Computed values

According to PBEsol, Mg₂Ag₆B (space group Fm3̄m, #225) (remark: without LO-TO splitting) has a highest phonon wavenumber at q = 0 (without LO–TO splitting) of 510 cm⁻¹.